Calculated properties

- alpha-CV2: LDA density of states N(E) averaged over approximately E_F ± 0.4 eV 0.614 states/eV per atom
- YAgSi (P-62m): LDA (remark: doubtful: the average over energy may be far from the value at the Fermi level itself, and can even change the other way) density of states N(E) averaged over approximately E_F ± 0.4 eV 0.207 states/eV per atom
- tetragonal Co10Fe2Mn2NiPd (I4/mmm, tetragonal): LDA (VWN) density of states N(E) averaged over approximately E_F ± 0.4 eV 1.498 states/eV per atom, spin polarization P close to the Fermi level 2.97 %, largest atomic spin magnetic moment 2.635 μB
- rhombohedral BiO3Ru (R3c, rhombohedral): PBEsol (remark: doubtful) density of states N(E) averaged over approximately E_F ± 0.4 eV 0.578 states/eV per atom
- rhombohedral Al2CS (R-3m, rhombohedral): PBEsol density of states N(E) averaged over approximately E_F ± 0.4 eV 0.052 states/eV per atom
- rhombohedral AsGa7Sb6 (R3m, rhombohedral), Se(Sb) center (site 2 of 6), x_Se = 5.56%: r²SCAN density of states N(E) averaged over approximately E_F ± 0.4 eV 0.084 states/eV per atom
- LiPd2Sn (Fm-3m), neutral Sn-on-Li antisite, 32-atom cell: vdW-DF-cx density of states N(E) averaged over approximately E_F ± 0.4 eV 0.391 states/eV per atom
- α-elemental tantalum, Fe(Ta) center, site fraction 1/32: PBE density of states N(E) averaged over approximately E_F ± 0.4 eV 1.207 states/eV per atom
- W4Ge3Si5 (Pm), neutral W vacancy (site 4 of 4), 24-atom cell: PBE density of states N(E) averaged over approximately E_F ± 0.4 eV 0.142 states/eV per atom
- hexagonal CGeSi2 (P6_3mc, hexagonal), neutral V(Si) center (3-fold site), calculated in a cell of 32 atoms: PBE+D3(BJ) (remark: doubtful) density of states N(E) averaged over approximately E_F ± 0.4 eV 0.183 states/eV per atom
- cubic Ga3Te4 (Fd-3m, cubic), Zn(Ga) center (4-fold site), x_Zn = 16.7%: LDA density of states N(E) averaged over approximately E_F ± 0.4 eV 0.273 states/eV per atom
- HfZr3C4 (Pm-3m): r2SCAN+rVV10 density of states N(E) averaged over approximately E_F ± 0.4 eV 0.132 states/eV per atom
- kotulskite (PdTe) (P63/mmc): AM05 density of states N(E) averaged over approximately E_F ± 0.4 eV 0.500 states/eV per atom
- Heusler Co2MnSi (Fm-3m, cubic): PBEsol density of states N(E) averaged over approximately E_F ± 0.4 eV 0.386 states/eV per atom, largest atomic spin magnetic moment 2.934 μB; vs measured: ordered moment 3.57 μB (Heusler, for Mn)
- indium(II) telluride-II: LDA density of states N(E) averaged over approximately E_F ± 0.4 eV 0.398 states/eV per atom
- rhombohedral CNTi2 (R-3m, rhombohedral): r²SCAN density of states N(E) averaged over approximately E_F ± 0.4 eV 0.307 states/eV per atom
- orthorhombic CGe3Si2Sn2 (Pmm2, orthorhombic): PBE density of states N(E) averaged over approximately E_F ± 0.4 eV 0.125 states/eV per atom
- orthorhombic Ge3Pd5Pt (Amm2, orthorhombic): PBE density of states N(E) averaged over approximately E_F ± 0.4 eV 0.250 states/eV per atom, energy relative to the composition-weighted average of Pt2Ge and Pd2Ge in their P-62m forms -15.28 meV/atom
- B2 RuTi: revTPSS density of states N(E) averaged over approximately E_F ± 0.4 eV 0.283 states/eV per atom
- orthorhombic titanium monosilicide (TiSi) (Cmmm, orthorhombic), Hf(Ti) center, x_Hf = 12.5%: PBEsol density of states N(E) averaged over approximately E_F ± 0.4 eV 0.583 states/eV per atom
- HfTi3N4 (R-3m): PBE density of states N(E) averaged over approximately E_F ± 0.4 eV 0.404 states/eV per atom
- trigonal C3Ge2Si3Sn2 (P3m1, trigonal), B(C) center (site 1 of 3), site fraction 1/9: PBEsol density of states N(E) averaged over approximately E_F ± 0.4 eV 0.072 states/eV per atom
- WMo3N4 (Cm), Sn substituting for W (site 1 of 2), 1 in 4: optB88-vdW density of states N(E) averaged over approximately E_F ± 0.4 eV 0.386 states/eV per atom
- AlNTi2 MAX phase, neutral Al(i) center, calculated in a cell of 32 atoms: PBEsol density of states N(E) averaged over approximately E_F ± 0.4 eV 0.437 states/eV per atom
- Hf3Ti2N5 (Immm), C substituting for N (site 3 of 3), 10% C: PBEsol density of states N(E) averaged over approximately E_F ± 0.4 eV 0.357 states/eV per atom
- monoclinic ordered BeHf0.25Ti0.75Si (P2/m, monoclinic), Ta(Ti) center (site 3 of 3), site fraction 1/6: PBEsol density of states N(E) averaged over approximately E_F ± 0.4 eV 0.263 states/eV per atom
- LiFeP (P4/nmm), Mo substituting for Fe, 1 in 8: BLYP density of states N(E) averaged over approximately E_F ± 0.4 eV 0.555 states/eV per atom, spin polarization P close to the Fermi level -13.57 %, net spin magnetisation per cell 2.214 μB, largest atomic spin magnetic moment 0.520 μB
- FeNiAs4 (R-3m), Si substituting for As (4-fold site), 1 in 16: PBEsol density of states N(E) averaged over approximately E_F ± 0.4 eV 0.549 states/eV per atom
- Ta5NbN6 (Cm): PBEsol (remark: doubtful) density of states N(E) averaged over approximately E_F ± 0.4 eV 0.114 states/eV per atom
- trigonal Ge7Pb (P3m1, trigonal), neutral F(i) center, calculated in a cell of 32 atoms: LDA density of states N(E) averaged over approximately E_F ± 0.4 eV 0.153 states/eV per atom
- tetragonal NiPt3Si4 (I4mm, tetragonal): PBE density of states N(E) averaged over approximately E_F ± 0.4 eV 0.223 states/eV per atom
- trigonal CHfN2Ti2 (P3m1, trigonal), neutral V(Hf) center, calculated in a cell of 24 atoms: r²SCAN density of states N(E) averaged over approximately E_F ± 0.4 eV 0.251 states/eV per atom